DFT results

r2SCAN+rVV10 predicts that a surface In atom (bonded to 3 P, and to Br of the adsorbate; 0.2 Å below the adsorbate-free surface's top heavy atom) beside reacted HBr (split into Br (on In) and H (on P)) on bare InP(110) (coverage 0.68 per nm²) (remark: other products may be lower) has a shortest In–P bond length of 2.55 Å, a largest bonded In–P distance of 2.59 Å and a r(In_surf–Br_ads) of 2.57 Å.